Calculated properties

Compound  Symmetry  System  Method  Cleavage energy [J/m²]
FeNiCl4  C2/m, no. 12  two-dimensional structure, 2 layers  rev-vdW-DF2  0.25